formula, symmetry, system, theory, result
Li₂PtSc, P4/mmm, at p = 10 GPa, DFT-HSE06, electronic density of states near the Fermi level (within about 0.2 eV) 0.344 states/eV per atom; mean Fermi velocity ⟨vF⟩ 5.770 10⁵ m/s
Sr2AlBiO6, I4/m, -, SevenNet-0 (machine-learned potential), mean atomic volume 13.1 Å³ per atom
Mo₂WTaS₈, P3m1, in the TaWV₂S₈ lattice, r²SCAN+D3(BJ), lowest q = 0 optical phonon frequency ν_opt (minus sign if imaginary) 19.49 cm⁻¹
Ni₂YSiP, I4mm, -, MACE-MPA-0 (machine-learned potential), bulk modulus B 130 GPa
SnAl₃V₄Ta₄, P2/m, -, DFT-PBEsol, mean atomic volume 15.6 Å³ per atom
HfNbMo2, P4/mmm, -, DFT-r2SCAN, crystal density 11.05 g/cm³; avg. NN distance rNN 2.803 Å; lattice parameter a 3.246 Å; c-axis length 6.608 Å; ⟨d⟩ from the Nb site to its 8 NNs 2.777 Å
TiHf₂N₂, R3̄m, -, PET-MAD-S 1.6 (machine-learned potential), single-crystal elastic constant C44 122.4 GPa; Poisson's ratio (Hill) 0.227; longitudinal wave speed cL in a polycrystal 5.656 km s⁻¹; transverse sound velocity vt of the polycrystalline aggregate 3.360 km s⁻¹; elastic-constant Debye temperature TD 472.4 K
NbHfS4, P-6m2, -, HSE06+D3(BJ), mean atomic volume 19.7 Å³ per atom